Q: What does PBEsol (partly with r2SCAN force constants) + T-matrix and Boltzmann transport give for interstitial F in 3C-silicon carbide (F-43m) (defects of charge +1 at 1 × 10²⁰ cm⁻³, no scattering by free electrons or holes) (remark: the same calculation in r2SCAN missed its lab check on dopants that give free carriers; the defect's scattering is probably a little low; may not be converged in the phonon mesh; from a small supercell, whose images affect the defect strongly; rough, as an atom is too loosely held to be harmonic)?
A: The reduction of the lattice thermal conductivity at 300 K is 42 % and the added thermal resistivity at 300 K is 1.5 m K/kW.